Crystal	Space group	Case	Method	Remark	Result
diamond cubic Si	-	point defect Os_i, charge 0, spin 1, about Td symmetry, nucleus: Si with 4 Si at 2.35 to 2.36 Å, 8.17 Å from the atom with the most spin, mean of 12 alike	r²SCAN on HSE06 geometries	the isotropic part lacks core polarization	isotropic part of the ²⁹Si hyperfine tensor -1.76 MHz; ²⁹Si anisotropic HFCC A_aniso (A∥ = A_iso + 2A_aniso) -0.20 MHz
CH3CH2C adsorbed on Ir(111)	-	-	rev-vdW-DF2	this method missed its lab check	formation energy ΔEf with respect to gaseous CH4 and H2 1.17 eV
amorphous phase of In-Ga-Zn-O with 2:1:1 cation stoichiometry	-	O vacancy (charge +1; the missing O was bonded to 3 In and 1 Zn; nearest metals In at 2.1 Å, Zn at 2.2 Å, In at 2.3 Å, In at 2.5 Å and Ga at 3.3 Å)	HSE06	not checked against measurements; a learned potential made the glass; it may ionize in a larger cell	energy relative to the average of the two neighboring charge states (positive if this form is never stable) 1.05 eV
In substituting for Al at the 180° domain wall on (10-10) in wurtzite AlN	-	the zigzag inversion boundary IDB*, charge 0, one defect per 93 Å² of wall, wall moving held flat	LDA on r²SCAN+rVV10 geometries	not checked against measurements	activation energy for the domain wall to step through the defect (easier direction) 3.185 eV; domain-wall step barrier through the defect, harder direction 3.261 eV; largest overall uphill energy for the domain wall to get past the defect, easier of the two directions 3.338 eV; Ea for domain-wall motion past the defect (overall, hard direction) 3.341 eV; total barrier to moving the same area of domain wall with no defect present 2.976 eV
amorphous InGaZnO4 with a surface OH density of 6.9 nm⁻²	-	O atom (in H3OSi; bonded to H and Si; accepting an H bond from O, donating an H bond to O) of the adsorbed product of the step O-SiH3* + H2O → O-SiH2(OH)* + H2 (earlier: SiH3(NiPr2) binds at O-H and loses NiPr2 as HNiPr2), coverage 0.86 per nm²	r²SCAN+rVV10	one small patch, and a learned potential made the glass; the surface is metastable, as it has a lower form; the product may have lower forms	bond distance R(O–H) 1.00 Å; bond distance R(O–Si) 1.63 Å; length of the hydrogen bond accepted from oxygen, measured between H and the acceptor 2.07 Å; hydrogen-bond distance from the donated H to the O acceptor 1.62 Å; height h above the top non-H atom of the adsorbate-free slab 0.0 Å
bare W(110) slab	-	trimethylaluminium adsorbed on a full inhibitor layer of butanethiol (bound by BuSH → C4H9* + S* + ½ H2; 2.7 per nm²), less one molecule per cell,, 1.48 nm² cell	r²SCAN+rVV10	not checked against measurements	E_ads of the molecule (negative = bound) -1.90 eV
+2 charge state of the peroxide created when holes self-trap in amorphous 1:1:2 In-Ga-Zn oxide	-	on atoms within a few Å of an O site at the top of the valence band, originally bonded to Ga at 1.82 Å, Zn at 1.90 Å, Zn at 2.03 Å, Zn at 2.22 Å	HSE06 (relaxed in HSE06)	a learned potential made the glass; not checked against measurements, and a related check on crystals missed; one site in one model	(2+/0) thermodynamic transition level below the conduction band edge 1.80 eV; (2+/0) thermodynamic transition level above the valence band edge 0.76 eV
vanadium–bromine neutral-atom pair in isolation	-	lowest electronic state found, positive if the Br end is positive	scalar-relativistic r²SCAN	-	dipole moment μ at an interatomic distance of 2 Å -2.53 D
OH-terminated amorphous SiO2 (4.1 OH nm⁻²)	-	reaction O-H* + Ru(EtCp)2 → O-Ru(EtCp)* + EtCpH (Ru(EtCp)2 = bis(ethylcyclopentadienyl)ruthenium) at a full inhibitor layer of bis(dimethylamino)dimethylsilane (bound by SiMe2(NMe2)2 + H* → SiC4H12N* + C2H7N; 2.1 per nm²), 1.45 nm² cell, gas at 10 Pa	transition-state theory on ωB97M-V//r²SCAN+rVV10	not checked against measurements; one patch of a glass that a learned potential made; the slab has a lower form; with estimated vibrations	log10(net TOF / s⁻¹) at 150 °C, without competing reactions -31.6; log10(net TOF / s⁻¹) at 250 °C, without competing reactions -26.2; log10(net TOF / s⁻¹) at 350 °C, without competing reactions -22.5
zinc-blende GaP	F-43m	point defect O_P, charge -1, no free-carrier scattering, 1e20 defects/cm³	PBEsol (partly with r²SCAN force constants) + T-matrix and Boltzmann transport	the same calculation in r2SCAN missed its lab check on dopants that give free carriers; the defect's scattering is probably a little low; from a small supercell, whose images affect the defect strongly	average rate of phonon scattering by defects at 0.5 THz 0.043 ns⁻¹; average rate of phonon scattering by defects at 1 THz 0.81 ns⁻¹; average rate of phonon scattering by defects at 1.5 THz 6.6 ns⁻¹; average rate of phonon scattering by defects at 2 THz 50 ns⁻¹; average rate of phonon scattering by defects at 3 THz 71 ns⁻¹
AlMe3 adsorbed on bare Ge(100), with buckled dimers (p(2×2))	-	coverage 0.78 per nm², intact	ωB97M-V//r²SCAN+rVV10	the same calculation in r2SCAN+rVV10 missed its lab check; counts from the monomer, though the vapour can be largely dimers; at best metastable, as a reacted form is lower in r2SCAN+rVV10	E_ads (negative for stable adsorption) -0.75 eV
NbAl3	I4/mmm	(213)-oriented surface, outer planes as cut: Al/Al/Al/Nb at depths of 0.0/0.4/0.7/1.1 Å, axes: 3.8 × 3.8 × 8.6 Å	rev-vdW-DF2	not checked against measurements	work function 4.40 eV
Pca2₁ ZrO2 with In on 6.25% and Ta on 6.25% of the cation sites	-	stress-free, one quasi-random Zr28In2Ta2O64 cell, uniform polarization reversal through the tetragonal structure	PBEsol	the same calculation in r2SCAN+rVV10 missed its lab check; real films switch at far lower fields	homogeneous-switching coercive field from the path's steepest slope, forward 9.9 MV/cm; intrinsic coercive field from the maximum slope of the switching path, backward 11.6 MV/cm
Zr4Al3	P6/mmm	-	r²SCAN+SOC	not checked against measurements	combined area of the spin-up and spin-down Fermi surfaces 17.7 Å⁻²; Fermi velocity averaged over the Fermi surface 5.45 ×10⁵ m/s; DOS at EF 0.450 states/(eV atom)
4H-SiC	-	B_C–P_Si pair, in its lowest form at each charge	HSE06	not checked against measurements	(+/0) thermodynamic transition level above the valence band edge 0.19 eV; pressure coefficient of ε(+1/0) − EV 1 meV/GPa; pressure derivative of the (+1/0) level depth below the conduction-band minimum 1 meV/GPa
gaseous Mg(OH)(OiPr)	-	name: hydroxo(isopropoxo)magnesium	binary-encounter-Bethe (BEB) theory on Hartree-Fock orbitals with an ωB97M-V threshold	not checked against measurements	peak value of the total electron ionisation cross-section Q_ion 14.3 Å²; electron impact energy at maximum σ_ion 78 eV
product complex for the gas-phase ligand-exchange reaction MoO2Cl2 + Zn(C2H5)2 → MoO2(C2H5)Cl + Zn(C2H5)Cl	-	singlet	r²SCAN-D4//ωB97X-D3(BJ)	not checked against measurements	enthalpy change from the free reactants at 298 K -98.2 kJ/mol
F-doped InGaZnO4 (R3m, 6.25% of O sites substituted, 3.1×10²¹ cm⁻³)	-	crystal with Ga and Zn in separate layers, periodic array of neutral dopants, site beside 1 Ga and 3 Zn, at the undoped r2SCAN lattice, site symmetry 3m, no spin-orbit coupling	TASK on r²SCAN geometries	the same calculation in HSE06 missed its lab check; another form is close in energy, and other methods may prefer it	computed electron-induced band gap change in the pristine host (jellium model, equal carrier density) -0.074 eV; shift of the absorption edge to higher energy in the dopant-free host with the same number of extra electrons in jellium 1.866 eV; optical effective mass of the undoped host with the same number of electrons added in a jellium background 0.649 m_0; bare plasma energy of the jellium-doped host at the same electron density 2.55 eV
m-HfO2	-	point defect Pd_Hf, charge -2, atom: Hf with 7 O at 1.95 to 2.28 Å, 4.0 Å from the defect	r²SCAN ΔSCF	such values missed their lab check, which had only other elements; the frozen core may make Hf's shifts 10 to 20% too large	Hf 4f XPS chemical shift relative to the defect-free host -0.75 eV; initial-state contribution to the Hf 4f core-level shift relative to the perfect crystal -0.72 eV; final-state relaxation contribution to the Hf 4f BE shift from the perfect-lattice value -0.03 eV
thermal ALD of Rh on Rh(111) using Rh(acac)(CO)2 and B2H6	-	doses: 10 Pa for 2 s then 100 Pa for 10 s, with 5 s purges, acac: acetylacetonate	a mean-field microkinetic model on optB88-vdW//rev-vdW-DF2 (worse than guessing on published processes)	this model missed its lab check; the model has no sink for the precursor's carbon, so any that stays limits growth; saturation is unsure, as dense layers rebuild the surface; unlimited, CVD-like growth from an endless supply of gas, with solid B13C2 favoured	net Rh deposition per ALD cycle at 300 °C 22 atoms/nm²; net Rh deposition per ALD cycle at 400 °C 510 atoms/nm²
the reaction RuH2(PF3)2* → RuH2(PF3)* + PF3* on Al-terminated RuAl(100)	-	-	harmonic transition-state theory on RPBE//rev-vdW-DF2	an adsorbate has partly split	log10 of the site-normalized backward rate constant in s⁻¹ at unit coverages, 300 °C 0.9
polar orthorhombic (Pca21) HfO2 with Gd on 12.5% of the cation sites and Ta on 12.5% of the cation sites	-	stress-free, one quasi-random Hf24Gd4Ta4O64 cell, lowest unconstrained path found for polarization reversal in 32 formula units	HSE06 on r²SCAN+rVV10 geometries	4f levels left out	computed band-gap energy (at the transition state) 5.45 eV
amorphous In-Ga-O with In:Ga = 2:1	-	O atom (bonded to 3 In and 1 Ga at 1.88 to 2.35 Å) (the higher in coupling of 2 such), defect-free, quenched sample 2	r²SCAN with semicore states	such values missed their lab check; a learned potential made the glass	¹⁷O quadrupolar coupling constant C_Q 3.38 MHz
amorphous phase of In-Ga-Zn-O with 2:2:1 cation stoichiometry	-	In atom (bonded to 6 O and 1 H; to 6 O without the defect; 2.02 Å from the defect) at interstitial H (charge -1; as H on metal; nearest metals In at 1.8 Å, In at 2.0 Å, Ga at 2.8 Å, In at 3.1 Å and Zn at 3.2 Å)	r2SCAN	such values missed their lab check, which had only other elements; a learned potential made the glass; usually not the lowest form at this charge	C_Q(¹¹⁵In) 155 MHz; quadrupole asymmetry parameter η 0.55